Simulation summary

According to rVV10, Sr2Au (space group P-3m1, no. 164) has a density of states N(E) averaged over approximately E_F ± 0.4 eV of 0.768 states/eV per atom. According to LDA, Cd2Hg2ZnTe5 (space group Imm2, no. 44) has a theoretical direct gap E_g,dir of 0.328 eV. According to r2SCAN, Y3N (space group R-3c) has a bulk resistivity at room temperature of 85.6 μΩ-cm. At the ωB97X level, Ba5AsP7 (space group Cm, no. 8) shows a theoretical direct gap E_g,dir of 5.910 eV. At the BLYP level, Ba2LaFeO6 (space group Fm-3m, no. 225) (remark: not the ground state; without LO-TO splitting) shows a highest optical phonon frequency at Γ of 663 cm⁻¹. At the r2SCAN level, α-B (space group R-3m, no. 166) (+0.75% uniaxial strain along [11-20]) shows a theoretical direct gap E_g,dir of 2.096 eV. In the lab, B (amorphous) shows a smallest direct gap of 1.38 eV (film, from spectral dependence of imaginary permittivity, optical constants). At the r2SCAN+D3(BJ)-ATM level, Rb2NbO3F (space group I4mm, no. 107) shows a theoretical direct gap E_g,dir of 2.938 eV. At the r2SCAN level, V2Ru (space group P-3m1, no. 164) (remark: without LO-TO splitting) shows a highest optical phonon frequency at Γ of 291 cm⁻¹.